Computed values

optB86b-vdW on r²SCAN geometries gives Cu migration by the vacancy mechanism in RuSi [Pm-3m] (on Ru's site, paired with a vacancy of Ru, rich limits set by the pure elements or spontaneous vacancies, ignoring other compounds) (remark: the same calculation in r2SCAN missed its lab check; an upper bound; diffusion in real samples may be far faster) an Ea for diffusion, equilibrium cv, Ru-rich of 4.61 eV and an Ea for diffusion, equilibrium cv, Si-rich of 4.01 eV.
r²SCAN gives BP (F-43m) with Cd on 6.25% of the B sites (2.7×10²¹ cm⁻³) (periodic array of neutral dopants, at the undoped r2SCAN lattice) (remark: not checked against measurements) a mean lattice strain Δa/a on cell relaxation of 1.820 %, a linear lattice strain per unit dopant concentration of 6.80 Å^3 and a calculated lattice-strain component of ΔEg upon doping of 0.075 eV.
r²SCAN gives interstitial oxygen in Ta₂C (tantalum hemicarbide) [P-3m1] (O₂ partial pressure of 1 bar, provided no compound precipitates) (remark: not checked against measurements; beyond the dilute limit, so only a formal value) a log10 of the oxygen solubility (atoms per host atom) at 100 °C of 25.1, a log10 of the oxygen solubility (atoms per host atom) at 400 °C of 11.7 and a log10 of the oxygen solubility (atoms per host atom) at 800 °C of 5.5.
r²SCAN gives a Zn atom (bonded to 5 O; to 4 O without the defect; 2.75 Å from the defect) at interstitial H (charge +1; as a hydroxyl; nearest metals Zn at 2.4 Å, Zn at 2.5 Å, Ga at 2.6 Å, Zn at 2.7 Å and Ga at 3.4 Å) in amorphous Ga-Zn mixed oxide with a molar Ga-to-Zn ratio of 1:2 (remark: such values missed their lab check; a learned potential made the glass; includes a lasting rearrangement of the glass) a ⁶⁷Zn quadrupole coupling C_Q (eQV_zz/h) of -6.9 MHz and an EFG asymmetry parameter η of 0.34.
GGA-PBEsol gives interstitial N in 3C-SiC [F-43m] (charge +1, 2 unpaired electrons) (remark: from a small supercell, whose images affect the defect strongly) a shortest N–C interatomic distance of 1.33 Å, a N–C stretching force constant for the nearest C atom of 42.1 eV/Å², a nitrogen–silicon distance for the 2 closest silicon neighbors of 1.76 Å and a spring constant along the N–Si axis for each of the 2 nearest Si atoms of 14.4 eV/Å².
GGA-PBEsol gives the band of the Si-O stretch of OH bonded to Si (mixed with the bend of OH bonded to Si; motion of the slab's own bonds; 5 modes per cell) at the reacting site before the step Zn-O-H* + HfCl4 → Zn-O-HfCl3* + HCl (earlier: ZnMe2 binds at O-H and loses Me as CH4, then H2O replaces the grafted group's Me with OH, releasing CH4) on OH-terminated α-cristobalite SiO₂(101) with 4.9 single Si-OH groups per nm² (1.6 nm² surface cell) (remark: not checked against measurements) an IR band intensity per simulation cell (electric field along the surface normal) of 280 km/mol.
HSE06-D3(BJ)//r²SCAN+rVV10 gives the etch step *GeCl2 + HCl(g) → *GeCl2-Cl + H (on 1 O) (HCl splitting its H-Cl bond; once the site has reacted with 2 HCl) on bare (110) surface of rutile GeO₂ (cell area 1.07 nm²) (remark: not checked against measurements; other bonds change too; sensitive to the slab's thickness) an Ea (reverse) of 1.60 eV.
DD-r²SCAN predicts that substitutional titanium on the aluminum site in zinc-blende aluminum arsenide [F-43m] (spin-polarized, total moment 0 μB at charge state +1 and 1 μB at charge state 0) (remark: such values missed their lab check) has an E(q = +1, Req of q = 0) − E(q = +1, Req of q = +1) of 0.18 eV, a Huang–Rhys factor on the q = +1 potential energy surface, starting from the q = 0 structure of 6.3, an effective vibrational energy ħΩ of the charge +1 state along the +1/0 configuration coordinate of 26 meV, an E(q = 0, Req of q = +1) − E(q = 0, Req of q = 0) of 0.18 eV, a Huang–Rhys factor on the q = 0 potential energy surface, starting from the q = +1 structure of 6.4 and an effective vibrational energy ħΩ of the charge 0 state along the +1/0 configuration coordinate of 26 meV.